## fluorinated (111)-oriented slab of bixbyite In$_2$O$_3$ with 10.1 × 10¹⁴ fluorine atoms per cm², etch step HBr(g) → Br (on 1 In) + H (on 1 O) (HBr splitting its H-Br bond, starting over In and O), surface area of 1.78 nm² per cell
r²SCAN+rVV10 results
remark: not checked against measurements; the surface has many forms, and lower ones may exist
reaction energy with the separated reactants as the zero of energy: -1.08 eV